First-principles data

Calculations on Pb3Se2Te in I4/mmm, No. 139 with GGA-PBEsol yield a calculated lowest direct bandgap of 0.192 eV. Calculations on the (11-20) facet of BAlP2 in R3m, No. 160 (d_slab = 3.5 Å) with HSE yield a calculated lowest direct bandgap of 2.393 eV. With r²SCAN, we obtain for the (110) facet of chalcopyrite AgGaS2 (d_slab = 4.1 Å) a calculated lowest direct bandgap of 3.096 eV. In the lab, bulk AgGaS2 (I-42d) shows a band gap of 2.73 eV. With GGA-PBE, we obtain for Ir2SbAsS2 in P21 a calculated lowest direct bandgap of 1.585 eV. Calculations on the (11-20) facet of ordered Ge0.25Si0.75 in R3m, No. 160 (film thickness: 3.9 Å, termination: H) with r²SCAN+rVV10 yield a calculated lowest direct bandgap of 2.376 eV. Calculations on an atomically thin sheet of Sb2S3 in R-3m, No. 166 (N = 3 layers) with HSE06@PBE yield a calculated lowest direct bandgap of 0.724 eV. Measurements on bulk Sb2S3 (Pnma) find a smallest direct gap of 1.72 eV (single crystal, optical absorption). With HSE, we obtain for an atomically thin sheet of 1T-SnSe2 in P-3m1, No. 164 (N = 2 layers) a calculated lowest direct bandgap of 1.579 eV. Experimentally, bulk SnSe2 (CdI2 type, P-3m1) has a smallest direct gap of 1.97 eV (single crystal, 77 K, allowed direct transitions, optical absorption edge). With HSE06@PBE, we obtain for an atomically thin sheet of BiSbSeTe2 in C2/m, No. 12 (N = 2 layers) a calculated lowest direct bandgap of 0.758 eV.